With r²SCAN+rVV10, we obtain for LiC (101) (Immm)/Si (111) (Fd-3m), lattice match 2 a closest atomic contact across the interface of 1.84 Å.